Simulation summary

When N diffusion into the W(110) surface (5.3 N/nm² adlayer (3/cell), weakest-bound atom, subsurface ≤ 2.15 Å deep → 2.15–4.3 Å deep, most stable site of each range, rest on the surface) is calculated with RPBE on rescaled rev-vdW-DF2 geometries (remark: not checked against measurements), the overall energy barrier without zero-point correction is 2.03 eV.

We ran RPBE//r2SCAN+rVV10 on the etch step *TiCl2 + *Cl → TiCl3(g) (the Ti is an adatom, and takes Cl from the terrace) on Ti(0001) whose terrace holds 0.8 Cl atoms per nm² (simulation cell with a 1.19 nm² cross-section parallel to the surface) (remark: not checked against measurements; its electronic state is in doubt; other bonds change too; r2SCAN+rVV10's magnetism here may be an artefact; the open-shell product is less sure) and found that its largest cumulative energy rise from any state to a later one on the reaction and desorption pathway is 3.61 eV.